Relaxed structures from a DFT study of Ge on Si's site at the Si core of the Frank partial of vacancy type in SiC (P63mc)

They can include metastable forms and reference structures, such as a clean host or a free molecule. Learned potentials proposed many of the starting structures, and made any amorphous part.

The defect in the perfect supercell (C384GeSi383, charge -2), relaxed in r2SCAN:
768
Lattice="15.992 -20.1532 0 15.992 20.1532 0 0 0 12.3107" pbc="T T T"
C 15.992 -18.192 0.001
Si 17.777 -17.618 0.002
C 17.772 -15.728 0.005
Si 15.99 -15.111 0.005
C 10.66 -13.226 0.002
C 15.992 -13.223 0.002
C 21.322 -13.227 0.002
Si 14.214 -12.594 0.002
Si 19.546 -12.594 0.002
C 10.662 -8.188 0.001
C 15.992 -8.188 0.001
C 21.323 -8.188 0.001
Si 7.108 -7.558 0.002
Si 12.438 -7.557 0.002
Si 17.769 -7.557 0.002
Si 23.099 -7.558 0.002
C 7.106 -5.664 0.005
C 12.436 -5.663 0.005
C 17.767 -5.663 0.005
C 23.097 -5.663 0.005
Si 5.33 -5.04 0.005
Si 10.66 -5.039 0.005
Si 15.99 -5.039 0.005
Si 21.32 -5.039 0.005
Si 26.651 -5.04 0.005
C 5.332 -3.152 0.002
C 10.662 -3.151 0.002
C 15.992 -3.15 0.002
C 21.322 -3.15 0.002
C 26.651 -3.151 0.002
Si 3.554 -2.523 0.002
Si 8.885 -2.52 0.002
Si 14.215 -2.519 0.001
Si 19.545 -2.519 0.001
Si 24.875 -2.52 0.002
C 5.331 1.888 0.001
C 10.662 1.888 0.001
C 15.992 1.888 0.001
C 21.322 1.888 0.001
C 26.653 1.888 0.001
Si 7.108 2.519 0.002
Si 12.438 2.519 0.002
Si 17.768 2.519 0.002
Si 23.099 2.519 0.002
Si 28.429 2.52 0.002
C 7.106 4.413 0.005
C 12.436 4.413 0.005
C 17.766 4.413 0.005
C 23.097 4.413 0.005
C 28.428 4.415 0.005
Si 5.329 5.038 0.005
Si 10.659 5.037 0.005
Si 15.99 5.037 0.005
Si 21.32 5.037 0.005
Si 26.651 5.038 0.005
C 10.661 6.926 0.002
C 15.992 6.925 0.002
C 21.322 6.926 0.002
Si 8.884 7.557 0.002
Si 14.215 7.556 0.002
Si 19.546 7.556 0.002
Si 24.876 7.557 0.002
C 10.661 11.963 0.001
C 15.992 11.963 0.001
C 21.323 11.963 0.001
Si 12.437 12.594 0.002
Si 17.768 12.594 0.002
C 12.435 14.488 0.005
C 17.767 14.489 0.005
Si 15.99 15.116 0.005
C 15.991 17.01 0.002
Si 14.203 17.623 0.001
Si 15.099 -17.618 1.547
C 15.098 -15.728 1.548
Si 13.322 -15.11 1.545
Si 18.657 -15.11 1.545
C 13.325 -13.223 1.541
C 18.658 -13.223 1.542
Si 11.549 -12.594 1.54
Si 16.881 -12.593 1.541
C 11.551 -10.7 1.537
C 16.882 -10.699 1.537
C 22.213 -10.701 1.537
Si 7.998 -10.078 1.537
Si 13.328 -10.076 1.537
Si 18.659 -10.076 1.537
C 7.996 -8.189 1.54
C 13.327 -8.188 1.54
C 18.657 -8.188 1.54
C 23.988 -8.189 1.54
Si 9.773 -7.558 1.541
Si 15.103 -7.557 1.54
Si 20.434 -7.557 1.541
Si 25.764 -7.559 1.541
C 9.771 -5.663 1.544
C 15.101 -5.663 1.544
C 20.432 -5.663 1.544
C 25.762 -5.664 1.544
Si 7.995 -5.039 1.544
Si 13.325 -5.039 1.543
Si 18.655 -5.039 1.543
Si 23.985 -5.039 1.544
C 2.67 -3.157 1.542
C 7.997 -3.151 1.541
C 13.327 -3.15 1.541
C 18.657 -3.15 1.541
C 23.987 -3.151 1.541
C 29.314 -3.157 1.544
Si 6.22 -2.52 1.54
Si 11.55 -2.519 1.54
Si 16.88 -2.519 1.54
Si 22.21 -2.52 1.54
Si 27.539 -2.521 1.542
C 6.223 -0.626 1.537
C 11.553 -0.625 1.537
C 16.882 -0.625 1.537
C 22.211 -0.625 1.537
C 27.533 -0.626 1.542
Si 2.68 -0.002 1.546
Si 7.999 -0.001 1.537
Si 13.329 -0.001 1.537
Si 18.659 -0.001 1.537
Si 23.987 -0.001 1.538
Si 29.305 -0.002 1.544
C 2.666 1.888 1.54
C 7.997 1.888 1.54
C 13.327 1.888 1.54
C 18.657 1.888 1.54
C 23.987 1.888 1.54
C 29.319 1.888 1.54
Si 4.443 2.519 1.541
Si 9.773 2.519 1.54
Si 15.103 2.519 1.54
Si 20.434 2.519 1.541
Si 25.764 2.519 1.541
C 4.441 4.414 1.545
C 9.771 4.413 1.544
C 15.101 4.413 1.544
C 20.432 4.413 1.544
C 25.762 4.413 1.544
Si 7.994 5.037 1.544
Si 13.325 5.037 1.543
Si 18.655 5.037 1.544
Si 23.986 5.037 1.544
C 7.996 6.926 1.541
C 13.326 6.926 1.541
C 18.657 6.926 1.541
C 23.987 6.926 1.541
Si 6.219 7.557 1.54
Si 11.55 7.556 1.54
Si 16.88 7.556 1.54
Si 22.211 7.557 1.54
C 11.552 9.451 1.537
C 16.883 9.451 1.537
C 22.213 9.451 1.537
Si 7.997 10.075 1.537
Si 13.328 10.075 1.537
Si 18.659 10.075 1.537
C 13.326 11.963 1.54
C 18.658 11.963 1.54
Si 15.103 12.594 1.54
Si 20.435 12.594 1.541
C 15.101 14.489 1.544
C 20.434 14.487 1.544
Si 13.323 15.11 1.545
Si 18.658 15.11 1.544
C 0.922 -0.647 1.591
Si 16.886 17.623 1.55
C 15.992 -18.265 3.078
Si 17.769 -17.633 3.079
C 17.766 -15.738 3.083
Si 15.99 -15.11 3.084
C 10.66 -13.227 3.08
C 15.992 -13.223 3.081
C 21.323 -13.227 3.08
Si 14.215 -12.594 3.079
Si 19.546 -12.594 3.08
C 8.886 -10.702 3.076
C 14.217 -10.7 3.076
C 19.548 -10.7 3.076
Si 10.663 -10.077 3.076
Si 15.994 -10.076 3.076
Si 21.325 -10.077 3.076
C 10.662 -8.188 3.079
C 15.992 -8.188 3.079
C 21.323 -8.188 3.079
Si 7.108 -7.558 3.079
Si 12.438 -7.557 3.079
Si 17.768 -7.557 3.079
Si 23.099 -7.558 3.079
C 7.106 -5.664 3.083
C 12.436 -5.663 3.083
C 17.767 -5.663 3.083
C 23.097 -5.664 3.083
Si 5.33 -5.04 3.083
Si 10.66 -5.039 3.083
Si 15.99 -5.038 3.082
Si 21.32 -5.039 3.083
Si 26.65 -5.041 3.083
C 5.333 -3.152 3.081
C 10.662 -3.151 3.08
C 15.992 -3.15 3.08
C 21.322 -3.151 3.08
C 26.651 -3.152 3.081
Si 3.557 -2.521 3.08
Si 8.886 -2.52 3.079
Si 14.215 -2.519 3.079
Si 19.545 -2.519 3.079
Si 24.874 -2.52 3.08
C 3.566 -0.626 3.081
C 8.888 -0.625 3.075
C 14.217 -0.625 3.075
C 19.547 -0.625 3.076
C 24.874 -0.626 3.077
C 30.209 -0.627 3.075
Si 0.004 -0.002 3.09
Si 5.338 -0.001 3.079
Si 10.664 -0.001 3.076
Si 15.994 -0.001 3.076
Si 21.323 -0.001 3.076
Si 26.649 -0.001 3.079
C 5.332 1.888 3.079
C 10.662 1.888 3.079
C 15.992 1.888 3.079
C 21.322 1.888 3.079
C 26.652 1.888 3.079
Si 7.109 2.519 3.08
Si 12.438 2.519 3.079
Si 17.768 2.519 3.079
Si 23.099 2.519 3.08
Si 28.428 2.519 3.08
C 7.106 4.413 3.083
C 12.436 4.413 3.083
C 17.766 4.413 3.083
C 23.097 4.413 3.083
C 28.427 4.414 3.083
Si 5.329 5.038 3.083
Si 10.66 5.037 3.082
Si 15.99 5.037 3.082
Si 21.32 5.037 3.083
Si 26.65 5.038 3.083
C 10.661 6.926 3.08
C 15.992 6.925 3.08
C 21.322 6.926 3.08
Si 8.884 7.557 3.079
Si 14.215 7.556 3.079
Si 19.546 7.556 3.079
Si 24.876 7.557 3.079
C 8.886 9.451 3.076
C 14.217 9.45 3.076
C 19.548 9.451 3.076
Si 10.663 10.075 3.076
Si 15.994 10.075 3.076
Si 21.325 10.075 3.076
C 10.661 11.963 3.079
C 15.992 11.963 3.079
C 21.323 11.963 3.079
Si 12.437 12.593 3.08
Si 17.769 12.594 3.08
C 12.434 14.487 3.084
C 17.767 14.488 3.084
Si 15.989 15.11 3.084
C 15.99 16.996 3.084
Si 14.214 17.63 3.079
Si 15.103 -17.633 4.619
C 15.101 -15.739 4.622
Si 13.324 -15.115 4.621
Si 18.656 -15.115 4.621
C 13.326 -13.226 4.619
C 18.657 -13.226 4.619
Si 11.549 -12.596 4.618
Si 16.881 -12.594 4.619
C 11.552 -10.701 4.614
C 16.883 -10.7 4.615
C 22.213 -10.702 4.614
Si 7.998 -10.078 4.615
Si 13.328 -10.076 4.615
Si 18.659 -10.076 4.615
C 7.997 -8.189 4.618
C 13.327 -8.188 4.617
C 18.657 -8.188 4.618
C 23.988 -8.189 4.618
Si 9.773 -7.558 4.618
Si 15.103 -7.557 4.618
Si 20.434 -7.557 4.618
Si 25.764 -7.559 4.618
C 9.771 -5.663 4.622
C 15.101 -5.663 4.622
C 20.432 -5.663 4.622
C 25.761 -5.664 4.622
Si 7.995 -5.039 4.621
Si 13.325 -5.039 4.621
Si 18.655 -5.039 4.621
Si 23.985 -5.04 4.622
C 2.666 -3.151 4.619
C 7.997 -3.151 4.619
C 13.327 -3.15 4.619
C 18.657 -3.15 4.619
C 23.986 -3.151 4.619
C 29.317 -3.152 4.619
Si 6.221 -2.52 4.619
Si 11.55 -2.519 4.618
Si 16.88 -2.519 4.618
Si 22.21 -2.52 4.618
Si 27.541 -2.521 4.618
C 0.892 -0.626 4.622
C 6.226 -0.626 4.616
C 11.553 -0.625 4.614
C 16.882 -0.625 4.614
C 22.211 -0.625 4.615
C 27.542 -0.626 4.615
Si 2.669 -0.002 4.617
Si 8.001 -0.001 4.616
Si 13.329 -0.001 4.615
Si 18.658 -0.001 4.615
Si 23.987 -0.001 4.616
Si 29.319 -0.002 4.615
C 2.666 1.888 4.617
C 7.997 1.888 4.618
C 13.327 1.888 4.617
C 18.657 1.888 4.617
C 23.987 1.888 4.618
C 29.318 1.888 4.618
Si 4.442 2.519 4.618
Si 9.774 2.519 4.618
Si 15.103 2.519 4.618
Si 20.433 2.519 4.618
Si 25.763 2.519 4.619
C 4.44 4.413 4.622
C 9.771 4.413 4.622
C 15.101 4.413 4.622
C 20.432 4.413 4.622
C 25.762 4.413 4.622
Si 7.995 5.038 4.621
Si 13.325 5.037 4.621
Si 18.655 5.037 4.621
Si 23.985 5.038 4.621
C 7.996 6.926 4.619
C 13.326 6.925 4.619
C 18.657 6.926 4.619
C 23.987 6.926 4.619
Si 6.219 7.557 4.618
Si 11.55 7.556 4.618
Si 16.88 7.556 4.618
Si 22.211 7.557 4.618
C 11.552 9.451 4.614
C 16.883 9.451 4.614
C 22.213 9.451 4.615
Si 7.998 10.075 4.615
Si 13.328 10.074 4.615
Si 18.659 10.075 4.615
C 13.326 11.962 4.618
C 18.658 11.963 4.618
Si 15.103 12.593 4.619
Si 20.434 12.594 4.618
C 15.1 14.486 4.623
C 20.432 14.489 4.622
Si 13.324 15.112 4.622
Si 18.655 15.113 4.622
Si 16.88 17.632 4.62
C 15.992 -18.265 6.156
Si 17.769 -17.634 6.157
C 17.767 -15.739 6.161
Si 15.99 -15.115 6.16
C 10.661 -13.227 6.158
C 15.992 -13.226 6.158
C 21.323 -13.227 6.158
Si 14.215 -12.595 6.157
Si 19.546 -12.595 6.157
C 8.886 -10.702 6.153
C 14.217 -10.701 6.153
C 19.548 -10.701 6.153
Si 10.663 -10.077 6.154
Si 15.994 -10.076 6.154
Si 21.324 -10.077 6.154
C 10.662 -8.189 6.156
C 15.992 -8.188 6.156
C 21.323 -8.189 6.156
Si 7.107 -7.558 6.157
Si 12.438 -7.557 6.157
Si 17.768 -7.557 6.157
Si 23.099 -7.558 6.157
C 7.106 -5.664 6.161
C 12.436 -5.663 6.16
C 17.767 -5.663 6.161
C 23.096 -5.664 6.161
Si 5.329 -5.04 6.16
Si 10.66 -5.039 6.16
Si 15.99 -5.038 6.16
Si 21.32 -5.039 6.16
Si 26.65 -5.04 6.16
C 5.331 -3.151 6.158
C 10.662 -3.151 6.157
C 15.992 -3.15 6.157
C 21.321 -3.151 6.157
C 26.652 -3.151 6.158
Si 3.555 -2.52 6.157
Si 8.886 -2.52 6.157
Si 14.215 -2.519 6.157
Si 19.545 -2.519 6.157
Si 24.875 -2.52 6.157
C 3.559 -0.625 6.153
C 8.89 -0.625 6.153
C 14.217 -0.625 6.153
C 19.546 -0.625 6.153
C 24.877 -0.625 6.153
C 30.208 -0.626 6.154
Si 0.002 -0.001 6.154
Si 5.335 -0.001 6.154
Si 10.665 -0.001 6.154
Si 15.994 -0.001 6.154
Si 21.322 -0.001 6.154
Si 26.654 -0.001 6.154
C 5.332 1.888 6.156
C 10.662 1.888 6.156
C 15.992 1.888 6.156
C 21.322 1.888 6.156
C 26.652 1.888 6.156
Si 7.108 2.519 6.157
Si 12.438 2.519 6.157
Si 17.768 2.519 6.157
Si 23.098 2.519 6.157
Si 28.429 2.519 6.157
C 7.106 4.413 6.161
C 12.436 4.413 6.161
C 17.766 4.413 6.161
C 23.097 4.413 6.161
C 28.427 4.414 6.161
Si 5.329 5.038 6.16
Si 10.66 5.037 6.16
Si 15.99 5.037 6.16
Si 21.32 5.037 6.16
Si 26.651 5.038 6.16
C 10.661 6.926 6.157
C 15.992 6.925 6.157
C 21.322 6.926 6.157
Si 8.885 7.557 6.157
Si 14.215 7.556 6.157
Si 19.546 7.556 6.157
Si 24.876 7.557 6.157
C 8.886 9.451 6.153
C 14.217 9.45 6.153
C 19.548 9.451 6.153
Si 10.663 10.075 6.154
Si 15.994 10.074 6.154
Si 21.324 10.075 6.154
C 10.661 11.963 6.156
C 15.992 11.962 6.156
C 21.323 11.964 6.156
Si 12.437 12.594 6.157
Si 17.769 12.594 6.157
C 12.435 14.488 6.161
C 17.766 14.489 6.161
Si 15.989 15.112 6.16
C 15.991 17 6.158
Si 14.214 17.632 6.157
Si 15.103 -17.634 7.696
C 15.101 -15.739 7.699
Si 13.324 -15.115 7.699
Si 18.655 -15.115 7.699
C 13.326 -13.226 7.696
C 18.657 -13.226 7.696
Si 11.549 -12.596 7.696
Si 16.881 -12.594 7.695
C 11.552 -10.701 7.692
C 16.883 -10.7 7.692
C 22.213 -10.702 7.692
Si 7.998 -10.078 7.692
Si 13.328 -10.076 7.692
Si 18.659 -10.076 7.692
C 7.996 -8.189 7.695
C 13.327 -8.188 7.695
C 18.657 -8.188 7.695
C 23.988 -8.189 7.695
Si 9.773 -7.558 7.696
Si 15.103 -7.557 7.696
Si 20.434 -7.557 7.696
Si 25.764 -7.559 7.696
C 9.771 -5.663 7.699
C 15.101 -5.663 7.699
C 20.432 -5.663 7.699
C 25.761 -5.664 7.699
Si 7.995 -5.04 7.699
Si 13.325 -5.039 7.699
Si 18.655 -5.039 7.699
Si 23.985 -5.04 7.699
C 2.666 -3.151 7.696
C 7.997 -3.151 7.696
C 13.327 -3.15 7.696
C 18.657 -3.15 7.696
C 23.986 -3.151 7.696
C 29.317 -3.152 7.696
Si 6.221 -2.52 7.695
Si 11.55 -2.519 7.696
Si 16.88 -2.519 7.696
Si 22.21 -2.52 7.695
Si 27.541 -2.521 7.695
C 0.892 -0.626 7.685
C 6.226 -0.626 7.691
C 11.553 -0.625 7.692
C 16.882 -0.625 7.692
C 22.211 -0.625 7.692
C 27.542 -0.626 7.692
Si 2.669 -0.001 7.691
Si 8.001 -0.001 7.692
Si 13.329 -0.001 7.693
Si 18.658 -0.001 7.693
Si 23.987 -0.001 7.692
Si 29.319 -0.002 7.693
C 2.666 1.888 7.695
C 7.997 1.888 7.695
C 13.327 1.888 7.695
C 18.657 1.888 7.695
C 23.987 1.888 7.695
C 29.318 1.888 7.695
Si 4.443 2.519 7.696
Si 9.774 2.519 7.696
Si 15.103 2.519 7.696
Si 20.433 2.519 7.696
Si 25.763 2.519 7.696
C 4.44 4.413 7.699
C 9.771 4.413 7.699
C 15.101 4.413 7.699
C 20.432 4.413 7.699
C 25.762 4.414 7.699
Si 7.995 5.038 7.699
Si 13.325 5.037 7.699
Si 18.655 5.037 7.699
Si 23.985 5.038 7.699
C 7.996 6.926 7.696
C 13.326 6.925 7.696
C 18.657 6.926 7.696
C 23.987 6.926 7.696
Si 6.219 7.557 7.696
Si 11.55 7.556 7.696
Si 16.88 7.556 7.696
Si 22.211 7.557 7.696
C 11.552 9.45 7.692
C 16.883 9.45 7.692
C 22.213 9.451 7.692
Si 7.998 10.075 7.693
Si 13.328 10.074 7.692
Si 18.659 10.075 7.693
C 13.326 11.962 7.695
C 18.658 11.963 7.695
Si 15.103 12.593 7.695
Si 20.434 12.595 7.696
C 15.1 14.486 7.699
C 20.432 14.489 7.699
Si 13.324 15.112 7.699
Si 18.655 15.113 7.699
Si 16.88 17.631 7.694
C 15.992 -18.265 9.235
Si 17.769 -17.633 9.235
C 17.766 -15.738 9.239
Si 15.99 -15.11 9.236
C 10.66 -13.227 9.235
C 15.992 -13.223 9.234
C 21.323 -13.227 9.235
Si 14.215 -12.594 9.234
Si 19.546 -12.594 9.234
C 8.886 -10.702 9.231
C 14.217 -10.7 9.231
C 19.548 -10.7 9.23
Si 10.663 -10.077 9.231
Si 15.994 -10.076 9.231
Si 21.325 -10.077 9.231
C 10.662 -8.188 9.234
C 15.992 -8.188 9.234
C 21.323 -8.188 9.234
Si 7.108 -7.558 9.235
Si 12.438 -7.557 9.235
Si 17.768 -7.557 9.235
Si 23.099 -7.558 9.235
C 7.106 -5.664 9.238
C 12.436 -5.663 9.238
C 17.767 -5.663 9.238
C 23.097 -5.664 9.238
Si 5.33 -5.04 9.238
Si 10.66 -5.039 9.238
Si 15.99 -5.038 9.238
Si 21.32 -5.039 9.238
Si 26.65 -5.041 9.237
C 5.333 -3.152 9.235
C 10.662 -3.151 9.235
C 15.992 -3.15 9.235
C 21.322 -3.15 9.235
C 26.651 -3.152 9.234
Si 3.557 -2.521 9.234
Si 8.886 -2.52 9.235
Si 14.215 -2.519 9.235
Si 19.545 -2.519 9.235
Si 24.875 -2.52 9.234
C 3.566 -0.626 9.225
C 8.888 -0.625 9.231
C 14.217 -0.625 9.231
C 19.547 -0.625 9.231
C 24.874 -0.626 9.229
C 30.209 -0.627 9.232
Si 0.003 -0.002 9.218
Si 5.338 -0.001 9.229
Si 10.664 -0.001 9.232
Si 15.994 -0.001 9.232
Si 21.323 -0.001 9.231
Si 26.649 -0.001 9.229
C 5.332 1.888 9.234
C 10.662 1.888 9.234
C 15.992 1.888 9.234
C 21.322 1.888 9.234
C 26.652 1.888 9.233
Si 7.109 2.519 9.235
Si 12.438 2.519 9.235
Si 17.768 2.519 9.235
Si 23.099 2.519 9.235
Si 28.428 2.519 9.234
C 7.106 4.413 9.238
C 12.436 4.413 9.238
C 17.766 4.413 9.238
C 23.097 4.413 9.238
C 28.427 4.414 9.238
Si 5.329 5.038 9.237
Si 10.66 5.037 9.238
Si 15.99 5.037 9.238
Si 21.32 5.037 9.238
Si 26.65 5.038 9.238
C 10.661 6.926 9.235
C 15.992 6.925 9.235
C 21.322 6.926 9.235
Si 8.884 7.557 9.235
Si 14.215 7.556 9.235
Si 19.546 7.556 9.235
Si 24.876 7.557 9.234
C 8.886 9.451 9.231
C 14.217 9.45 9.231
C 19.548 9.451 9.231
Si 10.663 10.075 9.231
Si 15.994 10.075 9.232
Si 21.325 10.075 9.231
C 10.661 11.963 9.234
C 15.992 11.963 9.234
C 21.323 11.963 9.234
Si 12.437 12.593 9.234
Si 17.769 12.594 9.235
C 12.434 14.487 9.237
C 17.767 14.488 9.238
Si 15.989 15.11 9.236
C 15.99 16.995 9.232
Si 14.215 17.63 9.235
C 0.922 -0.647 10.716
Si 15.099 -17.618 10.767
C 15.098 -15.728 10.773
Si 13.322 -15.11 10.775
Si 18.658 -15.11 10.775
C 13.325 -13.223 10.774
C 18.658 -13.223 10.773
Si 11.549 -12.594 10.773
Si 16.881 -12.593 10.773
C 11.551 -10.7 10.77
C 16.883 -10.699 10.77
C 22.213 -10.701 10.77
Si 7.998 -10.078 10.77
Si 13.328 -10.076 10.77
Si 18.659 -10.076 10.77
C 7.997 -8.189 10.773
C 13.327 -8.188 10.773
C 18.657 -8.188 10.773
C 23.988 -8.189 10.773
Si 9.773 -7.558 10.773
Si 15.103 -7.557 10.773
Si 20.434 -7.557 10.774
Si 25.764 -7.559 10.774
C 9.771 -5.663 10.777
C 15.101 -5.663 10.777
C 20.432 -5.663 10.777
C 25.762 -5.664 10.777
Si 7.995 -5.04 10.777
Si 13.325 -5.039 10.777
Si 18.655 -5.039 10.777
Si 23.985 -5.039 10.777
C 2.67 -3.157 10.773
C 7.997 -3.151 10.774
C 13.327 -3.15 10.774
C 18.657 -3.15 10.774
C 23.987 -3.151 10.774
C 29.314 -3.157 10.771
Si 6.22 -2.52 10.773
Si 11.55 -2.52 10.773
Si 16.88 -2.519 10.773
Si 22.21 -2.52 10.773
Si 27.539 -2.521 10.772
C 6.223 -0.626 10.77
C 11.553 -0.625 10.77
C 16.882 -0.625 10.77
C 22.211 -0.625 10.77
C 27.533 -0.626 10.765
Si 2.68 -0.002 10.761
Si 7.999 -0.001 10.77
Si 13.329 -0.001 10.77
Si 18.659 -0.001 10.77
Si 23.987 -0.001 10.77
Si 29.305 -0.002 10.765
C 2.666 1.888 10.773
C 7.997 1.888 10.773
C 13.327 1.888 10.773
C 18.657 1.888 10.773
C 23.987 1.888 10.773
C 29.318 1.888 10.773
Si 4.443 2.519 10.773
Si 9.773 2.519 10.774
Si 15.103 2.519 10.774
Si 20.434 2.519 10.774
Si 25.764 2.519 10.774
C 4.441 4.414 10.777
C 9.771 4.413 10.777
C 15.101 4.413 10.777
C 20.432 4.413 10.777
C 25.762 4.413 10.777
Si 7.994 5.037 10.777
Si 13.325 5.037 10.777
Si 18.655 5.037 10.777
Si 23.986 5.037 10.777
C 7.996 6.926 10.774
C 13.326 6.925 10.774
C 18.657 6.926 10.774
C 23.987 6.926 10.774
Si 6.219 7.557 10.773
Si 11.55 7.556 10.773
Si 16.88 7.556 10.773
Si 22.211 7.557 10.773
C 11.552 9.451 10.77
C 16.883 9.451 10.77
C 22.213 9.451 10.77
Si 7.997 10.076 10.77
Si 13.328 10.075 10.77
Si 18.659 10.075 10.77
C 13.326 11.963 10.773
C 18.658 11.963 10.773
Si 15.103 12.594 10.774
Si 20.435 12.594 10.774
C 15.101 14.489 10.777
C 20.434 14.487 10.777
Si 13.323 15.11 10.775
Si 18.658 15.11 10.776
Si 16.886 17.623 10.764
Ge 15.993 -20.147 12.309
C 8.886 -10.702 12.309
C 14.217 -10.7 12.309
C 19.548 -10.7 12.309
Si 10.663 -10.076 12.309
Si 15.994 -10.076 12.309
Si 21.324 -10.077 12.309
C 3.556 -0.627 12.309
C 8.888 -0.625 12.309
C 14.217 -0.625 12.309
C 19.547 -0.625 12.309
C 24.875 -0.625 12.309
C 30.145 -0.647 12.309
Si 5.334 -0.001 12.309
Si 10.664 -0.001 12.309
Si 15.994 -0.001 12.309
Si 21.323 -0.001 12.309
Si 26.651 -0.001 12.309
C 8.886 9.451 12.309
C 14.217 9.451 12.309
C 19.548 9.451 12.309
Si 10.663 10.075 12.309
Si 15.994 10.075 12.309
Si 21.325 10.075 12.309
